First-principles data

At the DFT (PBE) level, magnesium zinc oxide (MgZnO2) [P3m1] (+2% equibiaxial strain in (10-10), other strain components zero) shows a mean distance to the nearest neighbour of 2.020 Å, a shortest distance from Zn to its first shell of neighbours of 2.033 Å and a longest distance from Zn to its first shell of neighbours of 2.036 Å.